Calculated properties

Q: What does HSE06 on r2SCAN geometries give for a Zn atom (neighbours O at 1.90, 1.95, 2.11 and 2.36 Å; H at 1.62 Å; nearest metal Zn at 2.83 Å; 1.62 Å from the defect) at interstitial H (charge 0; as H on metal; nearest metals Zn at 1.6 Å, Zn at 1.7 Å, Ga at 2.6 Å, Zn at 2.7 Å and Zn at 2.9 Å) in amorphous Ga-Zn-O with Ga:Zn = 1:2 (remark: a learned potential made the glass; the structure isn't a minimum in HSE06; the isotropic part lacks core polarization; this form is never the stable one in HSE06)?
A: The a_iso(⁶⁷Zn) is 34.2 MHz, the principal value of A(⁶⁷Zn) with the smallest magnitude is 22.0 MHz, the principal ⁶⁷Zn hyperfine coupling constant of intermediate magnitude is 31.7 MHz and the ⁶⁷Zn hyperfine coupling Azz (largest-magnitude principal value) is 48.9 MHz.

Q: What does PBEsol give for a rutile TiO2 supercell (8 formula units) with 1 Mg substituting for Ti and 2 F for O (zero-stress geometry in C2/m, lowest-energy atomic arrangement found, directions of the perfect rutile cell, taking a ≤ b) (remark: the same calculation in PBEsol on the r2SCAN+rVV10 structure missed its lab check)?
A: The optical relative permittivity parallel to a is 5.88, the bb component of the electronic dielectric tensor is 5.88 and the ε∞ along c is 7.10.

Q: What does r2SCAN+rVV10 give for the reaction Si-N + NH3 → Si-NH2 + H-N of one molecule with one Si-N bond in Si4O5N2 glass (at one 1.81 Å bond picked for a low transition state, with the attacked Si bonded to 2 O and 2 N, and the leaving N to 3 Si at angles of 86° and 150° to the bond, before the molecule comes) (remark: a learned potential made the glass)?
A: The attacked-Si Bader charge is 3.18 e and the q_Bader(leaving N) is -2.30 e.

Q: What does PBE0-D3(BJ)//ωB97X-D3(BJ) give for the gas-phase dissociative electron attachment e⁻ + Hdmae → (CH3)2NCH2CH2 + OH⁻ (parent molecule: 2-dimethylaminoethanol) (remark: not checked against measurements)?
A: The 0 K thermochemical limit for the reaction is 2.37 eV.

Task: estimate the rev-vdW-DF2 result for the reaction Ru(tmm)* + O* → Ru(CH2C(CH)CH2)* + OH* on Ru(10-15) (tmm: trimethylenemethane) (remark: this method puts whole depositions too far uphill).
Answer: surface reaction energy ΔE, each adsorbate in its own cell 0.21 eV

Q: What does r2SCAN give for an O atom (bonded to 1 In and 2 Zn at 1.90 to 2.05 Å) in InGaZnO4 in the amorphous phase (no defects, quench #3) (remark: such values missed their lab check; a learned potential made the glass)?
A: The ¹⁷O quadrupole coupling C_Q (eQV_zz/h) is 5.05 MHz and the electric-field-gradient (EFG) asymmetry η is 0.66.

Q: What does r2SCAN ΔSCF on r2SCAN+rVV10 geometries give for a Cl atom (bonded to Hf; accepting an H bond from O; Cl-Hf 2.41 Å; one of 2 alike) of intact adsorbed HfCl4 on α-cristobalite SiO2 (101) with silanol number αOH = 4.9 nm⁻² (single silanols) (coverage 0.61 × 10¹⁴ cm⁻²) (remark: its lab check passed, but had no case like this)?
A: The chlorine 2p3/2 ionisation energy referred to the adsorbate-free surface's vacuum level after calibration against a single measured line is 204.42 eV.

Task: estimate the r2SCAN+rVV10 result for a C atom (bonded to 3 H and C; one of 2 alike) of intact adsorbed ZnEt2 on hydroxylated α-Al2O3 (0001) facet with bridge-bonded OH at a surface concentration of 15.3/nm² (coverage 0.73 × 10¹⁴ cm⁻²).
Answer: shortest C–H bond 1.09 Å, longest C-H bond distance 1.10 Å, C–C bond length 1.54 Å and Δz above the uppermost heavy atom of the adsorbate-free surface 3.2 Å

Task: estimate the PBEsol (partly with r2SCAN force constants) + T-matrix and Boltzmann transport result for the iron interstitial in MgO (magnesium oxide) (defect charge +2, spin moment 4 μB, phonon-electron scattering not included) (remark: the same calculation in r2SCAN missed its lab check on dopants that give free carriers; the defect's scattering is probably a little low; leaves out scattering by the defect's spin or reorientation).
Answer: κph (T = 300 K, n_def = 1 × 10¹⁷ cm⁻³) 54.2 W/m·K, phonon thermal conductivity at 300 K and a defect density of 1 × 10¹⁸ cm⁻³ 53.7 W/m·K, κL at 300 K with 1 × 10¹⁹ defects/cm³ 49.5 W/m·K, lattice thermal conductivity at 300 K for a defect concentration of 1 × 10²⁰ cm⁻³ 31.1 W/m·K and phonon heat conductivity for 1 × 10²¹ defects per cubic centimeter at 300 K 11.0 W/m·K

Q: What does ωB97M-V/SMD//B3LYP-D4 give for Si(OSiH3)3-SiH3 in water (reactant state, dash marks the bond to be attacked)?
A: The Wiberg index of the scissile Si–Si bond to the leaving group is 0.92, the IAO charge on the central Si atom is 1.52 e, the q_IAO(leaving Si) is 0.35 e, the HOMO energy level (E_HOMO) is -10.285 eV and the LUMO energy level (E_LUMO, potentially a diffuse state) is 0.799 eV.

Q: What does r2SCAN+rVV10 give for HfO2 (Pca2₁) ((111)-oriented film under +2% epitaxial (biaxial) strain, coherent switching in which polar and spacer layers interchange)?
A: The mean anion–cation relative displacement is 0.532 Å and the effective anion charge averaged over the switching path is -1.93 e.

Task: estimate the PBEsol result for ZrO2:Mn (Pca2₁, 9.38% cation-site substitution, 4.69% of O sites vacant for charge balance) (cell and ions relaxed to zero stress, single Zr29Mn3O61 SQS cell, single-domain state, 1 along the long axis, 3 along P measured from the fluorite phase) (remark: not checked against measurements; a more distorted form of the stress-free polar phase is lower).
Answer: C44 57 GPa, C55 64 GPa and C66 78 GPa

Task: estimate the PBE0-D3(BJ)//ωB97X-D3(BJ) result for the gas-phase dissociation Ir(CO)3 → Ir(CO)2 + CO (remark: not checked against measurements).
Answer: bond dissociation energy at 0 K 1.63 eV

Q: What does transition-state theory on HSE06-D3(BJ)//r2SCAN+rVV10 give for the reaction Si2Cl6(g) → Si2Cl5* + Cl* (dissociative adsorption) at the two atoms of one dimer (bare Si and bare Si) on Si(001) 2x1 (rest of the surface covered with H) (slab area 2.36 nm² per cell) (remark: r2SCAN+rVV10 missed its lab check on barriers)?
A: The log10 of the gas-surface reaction rate per available site (s⁻¹) at a reactant partial pressure of 1 Torr and 400 °C is 3.2, the log10 of the gas-surface reaction rate per available site (s⁻¹) at a reactant partial pressure of 1 Torr and 600 °C is 2.5, the log10 of the gas-surface reaction rate per available site (s⁻¹) at a reactant partial pressure of 1 Torr and 800 °C is 2.1, the log10 of the gas-surface reaction rate per available site (s⁻¹) at a reactant partial pressure of 1 Torr and 1000 °C is 1.8, the log10 of the rate constant (s⁻¹) for reaction from the adsorbed state at 400 °C is 10.4 and the log10 of the rate constant (s⁻¹) for reaction from the adsorbed state at 600 °C is 10.8.

Task: estimate the B2GP-PLYP-D3(BJ)//ωB97X-D3(BJ) result for the gas-phase dissociative electron attachment e⁻ + LuI2 → LuI + I⁻ (remark: not checked against measurements).
Answer: 0 K thermochemical limit for the reaction 0.09 eV

Q: What does r2SCAN ΔSCF on r2SCAN+rVV10 geometries give for a surface Mo atom (bonded to 10 Mo, and to 2 Cl of the adsorbate; 0.1 Å above the adsorbate-free surface's top heavy atom) beside the adsorbed product of the step MoCl5 → MoCl4* + Cl* on clean Mo(110) (coverage 0.89 × 10¹⁴ cm⁻²) (remark: its lab check passed, but had no case like this; the product may have lower forms)?
A: The Mo 3d5/2 binding energy (referenced to the Fermi level, calibrated to one measured line) is 227.74 eV, the Mo 3d5/2 chemical shift referenced to the substrate's own Mo 3d5/2 line is -0.15 eV, the ΔBE_initial(Mo 3d5/2) vs. substrate peak is 0.07 eV and the Mo 3d5/2 core-level shift from the substrate line (final-state part only) is -0.22 eV.